First-principles data

We ran DFT-r2SCAN on polar Pca2₁ ZrO2 containing Y on 6.25% of cation sites together with compensating O-site vacancies on 1.56% of O sites (lattice-matched to the polar phase's (111) plane under 0% biaxial strain, own minimum-energy orientation, cation disorder from a single Zr30Y2O63 SQS) (remark: not checked against measurements) and found that its relative energy with respect to the ferroelectric Pca2_1 film is 0.0 meV per formula unit. When monoclinic Hf0.5Zr0.5O2, space group P21/c, with Ce substituted on 6.25% of the cation sublattice (lattice-matched to the polar phase's (001) plane under -1% biaxial strain, own minimum-energy orientation, cation disorder from a single Hf15Zr15Ce2O64 SQS) is calculated with DFT (LDA) (remark: not checked against measurements), the relative energy with respect to the ferroelectric Pca2_1 film is -19.2 meV per formula unit. When the antipolar Pbca phase of Hf0.5Zr0.5O2 with Ga substituted on 6.25% of the cation sites and 1.56% of the O sites vacant for charge compensation (lattice-matched to the polar phase's (001) plane under -1% biaxial strain, own minimum-energy orientation, cation disorder from a single Hf15Zr15Ga2O63 SQS) is calculated with DFT-PBEsol (remark: not checked against measurements), the relative energy with respect to the ferroelectric Pca2_1 film is -7.7 meV per formula unit. We ran DFT-PBEsol on Mg-doped tetragonal (P42/nmc) HfO2 with Mg on 3.12% of cation sites and compensating vacancies on 1.56% of O sites (lattice-matched to the polar phase's (001) plane under -1% biaxial strain, own minimum-energy orientation, cation disorder from a single Hf31MgO63 SQS) (remark: the same calculation in r2SCAN+rVV10 missed its lab check; the tetragonal cell is distorted, and is tetragonal only on average) and found that its relative energy with respect to the ferroelectric Pca2_1 film is 50.1 meV per formula unit. When the polar Pca2₁ phase of HfO2 with 6.25 cat.% Si (lattice-matched to the polar phase's (001) plane under 0% biaxial strain, own minimum-energy orientation, cation disorder from a single Hf30Si2O64 SQS) is calculated with r2SCAN+rVV10 (remark: not checked against measurements), the relative energy with respect to the ferroelectric Pca2_1 film is 0.0 meV per formula unit. When antipolar orthorhombic (Pbca) ZrO2 with Sr on 3.12% of the cation sites and compensating vacancies on 1.56% of the O sites (clamped to the polar phase's (001) plane at +1% biaxial strain, in its own lowest orientation, one quasi-random Zr31SrO63 cell) is calculated with DFT (LDA) (remark: not checked against measurements), the relative energy with respect to the ferroelectric Pca2_1 film is -17.1 meV per formula unit. When polar Pca2₁ Hf0.5Zr0.5O2 containing Mg on 3.12% of cation sites together with compensating O-site vacancies on 1.56% of O sites (lattice-matched to the polar phase's (001) plane under -1% biaxial strain, own minimum-energy orientation, cation disorder from a single Zr16Hf15MgO63 SQS) is calculated with DFT (LDA) (remark: not checked against measurements), the relative energy with respect to the ferroelectric Pca2_1 film is 0.0 meV per formula unit. When the antipolar Pbca phase of ZrO2 with Gd substituted on 6.25% of the cation sites and 1.56% of the O sites vacant for charge compensation (lattice-matched to the polar phase's (111) plane under 0% biaxial strain, own minimum-energy orientation, cation disorder from a single Zr30Gd2O63 SQS) is calculated with DFT-r2SCAN (remark: not checked against measurements), the relative energy with respect to the ferroelectric Pca2_1 film is -3.7 meV per formula unit. When the antipolar Pbca phase of Hf0.5Zr0.5O2 with Gd substituted on 6.25% of the cation sites and 1.56% of the O sites vacant for charge compensation (lattice-matched to the polar phase's (001) plane under -3% biaxial strain, own minimum-energy orientation, cation disorder from a single Hf15Zr15Gd2O63 SQS) is calculated with DFT-r2SCAN (remark: not checked against measurements), the relative energy with respect to the ferroelectric Pca2_1 film is -79.0 meV per formula unit. We ran DFT-PBEsol on Pbcn-phase HfO2 with Ba substituting 3.12% of the cations, compensated by O vacancies at 1.56% of O sites (lattice-matched to the polar phase's (001) plane under -3% biaxial strain, own minimum-energy orientation, cation disorder from a single Hf31BaO63 SQS) (remark: not checked against measurements) and found that its relative energy with respect to the ferroelectric Pca2_1 film is 8.6 meV per formula unit. When the antipolar o-phase of Hf0.5Zr0.5O2 with space group P 2_1/b 2_1/c 2_1/a (Pbca) (lattice-matched to the polar phase's (111) plane under 0% biaxial strain, own minimum-energy orientation, cation disorder from a single Hf16Zr16O64 SQS) is calculated with DFT-r2SCAN (remark: not checked against measurements), the relative energy with respect to the ferroelectric Pca2_1 film is -12.3 meV per formula unit. When antipolar o-ZrO2 (Pbca) with Ti substituted at 6.25% of the cation sites (lattice-matched to the polar phase's (001) plane under +3% biaxial strain, own minimum-energy orientation, cation disorder from a single Zr30Ti2O64 SQS) is calculated with r2SCAN+rVV10 (remark: not checked against measurements), the relative energy with respect to the ferroelectric Pca2_1 film is -3.7 meV per formula unit. When calcium-doped ZrO2, monoclinic P21/c polymorph, 3.12% cation-site substitution, 1.56% of O sites vacant as compensation (lattice-matched to the polar phase's (111) plane under +3% biaxial strain, own minimum-energy orientation, cation disorder from a single Zr31CaO63 SQS) is calculated with r2SCAN+rVV10 (remark: not checked against measurements), the relative energy with respect to the ferroelectric Pca2_1 film is -38.7 meV per formula unit. We ran DFT-PBEsol on aluminum-doped HfO2, monoclinic P21/c polymorph, 6.25% cation-site substitution, 1.56% of O sites vacant as compensation (lattice-matched to the polar phase's (111) plane under -2% biaxial strain, own minimum-energy orientation, cation disorder from a single Hf30Al2O63 SQS) (remark: not checked against measurements; the polar phase is strongly distorted; the monoclinic phase is strongly distorted) and found that its relative energy with respect to the ferroelectric Pca2_1 film is -4.5 meV per formula unit. We ran HSE06 on r2SCAN+rVV10 geometries on lanthanum-doped Hf0.5Zr0.5O2, monoclinic P21/c polymorph, 6.25% cation-site substitution, 1.56% of O sites vacant as compensation (lattice-matched to the polar phase's (111) plane under +2% biaxial strain, own minimum-energy orientation, cation disorder from a single Hf15Zr15La2O63 SQS) (remark: not checked against measurements) and found that its relative energy with respect to the ferroelectric Pca2_1 film is 1.4 meV per formula unit. We ran DFT (LDA) on polar orthorhombic (Pca21) HfO2 (clamped to the polar phase's (001) plane at -1% biaxial strain, in its own lowest orientation) (remark: not checked against measurements) and found that its relative energy with respect to the ferroelectric Pca2_1 film is 0.0 meV per formula unit. We ran HSE06 on r2SCAN+rVV10 geometries on barium-doped ZrO2, monoclinic P21/c polymorph, 3.12% cation-site substitution, 1.56% of O sites vacant as compensation (lattice-matched to the polar phase's (001) plane under -3% biaxial strain, own minimum-energy orientation, cation disorder from a single Zr31BaO63 SQS) (remark: not checked against measurements) and found that its relative energy with respect to the ferroelectric Pca2_1 film is -33.6 meV per formula unit. We ran DFT (LDA) on the antipolar Pbca phase of Hf0.5Zr0.5O2 with Al substituted on 6.25% of the cation sites and 1.56% of the O sites vacant for charge compensation (lattice-matched to the polar phase's (001) plane under +2% biaxial strain, own minimum-energy orientation, cation disorder from a single Hf15Zr15Al2O63 SQS) (remark: not checked against measurements) and found that its relative energy with respect to the ferroelectric Pca2_1 film is -8.8 meV per formula unit. We ran r2SCAN+rVV10 on scandium-doped Hf0.5Zr0.5O2, monoclinic P21/c polymorph, 6.25% cation-site substitution, 1.56% of O sites vacant as compensation (lattice-matched to the polar phase's (001) plane under -1% biaxial strain, own minimum-energy orientation, cation disorder from a single Hf15Zr15Sc2O63 SQS) (remark: not checked against measurements) and found that its relative energy with respect to the ferroelectric Pca2_1 film is -29.7 meV per formula unit. When calcium-doped Hf0.5Zr0.5O2, monoclinic P21/c polymorph, 3.12% cation-site substitution, 1.56% of O sites vacant as compensation (lattice-matched to the polar phase's (001) plane under -3% biaxial strain, own minimum-energy orientation, cation disorder from a single Zr16Hf15CaO63 SQS) is calculated with DFT (LDA) (remark: not checked against measurements), the relative energy with respect to the ferroelectric Pca2_1 film is -21.6 meV per formula unit. We ran r2SCAN+rVV10 on Hf0.5Zr0.5O2 (Pbcn, SG 60) with titanium at 6.25% of cation sites (lattice-matched to the polar phase's (001) plane under -1% biaxial strain, own minimum-energy orientation, cation disorder from a single Hf15Zr15Ti2O64 SQS) (remark: not checked against measurements) and found that its relative energy with respect to the ferroelectric Pca2_1 film is 56.4 meV per formula unit. When antipolar o-Hf0.5Zr0.5O2 (Pbca) with Ge substituted at 6.25% of the cation sites (lattice-matched to the polar phase's (001) plane under -1% biaxial strain, own minimum-energy orientation, cation disorder from a single Hf15Zr15Ge2O64 SQS) is calculated with HSE06 on r2SCAN+rVV10 geometries (remark: not checked against measurements), the relative energy with respect to the ferroelectric Pca2_1 film is 12.0 meV per formula unit. We ran DFT-PBEsol on tetragonal (P42/nmc) HfO2 with Sr on 3.12% of the cation sites and compensating vacancies on 1.56% of the O sites (clamped to the polar phase's (001) plane at -2% biaxial strain, in its own lowest orientation, one quasi-random Hf31SrO63 cell) (remark: the same calculation in r2SCAN+rVV10 missed its lab check; the tetragonal cell is distorted, and is tetragonal only on average) and found that its relative energy with respect to the ferroelectric Pca2_1 film is 42.4 meV per formula unit. When monoclinic ZrO2, space group P21/c, with Si substituted on 6.25% of the cation sublattice (lattice-matched to the polar phase's (001) plane under -3% biaxial strain, own minimum-energy orientation, cation disorder from a single Zr30Si2O64 SQS) is calculated with HSE06 on r2SCAN+rVV10 geometries (remark: not checked against measurements), the relative energy with respect to the ferroelectric Pca2_1 film is -55.0 meV per formula unit. We ran DFT (LDA) on the antipolar o-phase of ZrO2 with space group P 2_1/b 2_1/c 2_1/a (Pbca) (in-plane cell vectors of the polar phase's (001) plane scaled by +1% biaxial strain, own orientation of lowest energy) (remark: not checked against measurements) and found that its relative energy with respect to the ferroelectric Pca2_1 film is -16.1 meV per formula unit. We ran DFT-r2SCAN on monoclinic ZrO2, space group P21/c, with Ce substituted on 6.25% of the cation sublattice (lattice-matched to the polar phase's (001) plane under +1% biaxial strain, own minimum-energy orientation, cation disorder from a single Zr30Ce2O64 SQS) (remark: not checked against measurements) and found that its relative energy with respect to the ferroelectric Pca2_1 film is -32.7 meV per formula unit. When antipolar orthorhombic (Pbca) ZrO2 with Sc on 6.25% of the cation sites and compensating vacancies on 1.56% of the O sites (clamped to the polar phase's (111) plane at -2% biaxial strain, in its own lowest orientation, one quasi-random Zr30Sc2O63 cell) is calculated with DFT-r2SCAN (remark: not checked against measurements), the relative energy with respect to the ferroelectric Pca2_1 film is -12.0 meV per formula unit. When polar Pca2₁ ZrO2 containing Al on 6.25% of cation sites together with compensating O-site vacancies on 1.56% of O sites (lattice-matched to the polar phase's (001) plane under -2% biaxial strain, own minimum-energy orientation, cation disorder from a single Zr30Al2O63 SQS) is calculated with DFT-PBEsol (remark: not checked against measurements), the relative energy with respect to the ferroelectric Pca2_1 film is -18.0 meV per formula unit. We ran HSE06 on r2SCAN+rVV10 geometries on the polar Pca2₁ phase of HfO2 with 6.25 cat.% Ti (lattice-matched to the polar phase's (111) plane under +1% biaxial strain, own minimum-energy orientation, cation disorder from a single Hf30Ti2O64 SQS) (remark: not checked against measurements) and found that its relative energy with respect to the ferroelectric Pca2_1 film is 0.1 meV per formula unit. When the polar Pca2₁ phase of HfO2 with 6.25 cat.% Ce (lattice-matched to the polar phase's (001) plane under -2% biaxial strain, own minimum-energy orientation, cation disorder from a single Hf30Ce2O64 SQS) is calculated with DFT (LDA) (remark: not checked against measurements), the relative energy with respect to the ferroelectric Pca2_1 film is -24.7 meV per formula unit. We ran DFT (LDA) on monoclinic ZrO2, space group P21/c, with Ge substituted on 6.25% of the cation sublattice (lattice-matched to the polar phase's (001) plane under -2% biaxial strain, own minimum-energy orientation, cation disorder from a single Zr30Ge2O64 SQS) (remark: not checked against measurements) and found that its relative energy with respect to the ferroelectric Pca2_1 film is -34.0 meV per formula unit. We ran r2SCAN+rVV10 on Hf0.5Zr0.5O2 in the tetragonal P42/nmc phase with 6.25% silicon substitution on the cation sublattice (lattice-matched to the polar phase's (001) plane under -2% biaxial strain, own minimum-energy orientation, cation disorder from a single Hf15Zr15Si2O64 SQS) (remark: this method missed its lab check; the tetragonal cell is distorted, and is tetragonal only on average) and found that its relative energy with respect to the ferroelectric Pca2_1 film is -46.5 meV per formula unit.